DFT results

## MoMnFeZn (#216)
r2SCAN meta-GGA results
remark: doubtful; without LO-TO splitting
highest-frequency Γ mode without LO–TO splitting: 235 cm⁻¹

## Nb2Co3Ag2 (#160)
MACE-MPA-0 (machine-learned potential) results
remark: without LO-TO splitting
highest-frequency Γ mode without LO–TO splitting: 190 cm⁻¹